DFT results

1. GaN, pair made of cadmium on the gallium site and arsenic on the nitrogen site, charge 0, spin 1/2, about Cs symmetry, nucleus: Ga with 4 N at 1.93 to 1.95 Å, 4.93 Å from the atom with the most spin, mean of 2 alike: r2SCAN on HSE06 geometries (remark: the isotropic part lacks core polarization; in a test radical the isotropic part was over 25% off the all-electron value) isotropic ⁶⁹Ga hyperfine coupling a 15.9 MHz, axial ⁶⁹Ga hyperfine coupling b (A∥ = a + 2b) 2.58 MHz
2. monoclinic Ga2O3, pair made of an oxygen monovacancy and beryllium on the gallium site, charge 0, spin 1/2, on the Ga site with 4 O at a mean 1.84 Å and the O site with 3 Ga at a mean 1.91 Å, about Cs symmetry, nucleus: Ga with 5 O at 1.93 to 2.07 Å, with the most spin, mean of 2 alike: DD-PBE0 on HSE06 geometries (remark: this charge is never the stable one; the isotropic part lacks core polarization) isotropic ⁶⁹Ga hyperfine coupling a 1206 MHz, axial ⁶⁹Ga hyperfine coupling b (A∥ = a + 2b) 33.5 MHz
3. GaAs, pair made of zinc on the gallium site and silicon on the arsenic site, charge -1, spin 1/2, about C3v symmetry, nucleus: Ga with 4 As at 2.45 to 2.46 Å, 6.18 Å from the atom with the most spin, mean of 3 alike: DD-PBE0 on HSE06 geometries (remark: the isotropic part lacks core polarization) isotropic ⁶⁹Ga hyperfine coupling a 25.8 MHz, axial ⁶⁹Ga hyperfine coupling b (A∥ = a + 2b) 5.20 MHz